At the HSE06 level, a Ga dangling bond (backed by three N) with added Br near the interface of SiO2 on the polar faces of GaN (0.7 Å into the GaN from interface 1, the Ga face, (0001), of GaN against SiO2) (remark: one site in one model; the site was built around H, so may be tight; a lower structure may be missing; the passivant doesn't stay bonded at the defect; the defect moves or rebonds away from this site; not checked against measurements) shows a final-minus-initial energy of the passivation reaction, exchanging atoms with molecular Br2, at E_F = E_v + E_g/2 of GaN of -0.45 eV and a HBr-based passivation reaction energy with 1/2 H2 by-product (negative if exothermic), Fermi energy at mid-gap of GaN of 0.10 eV.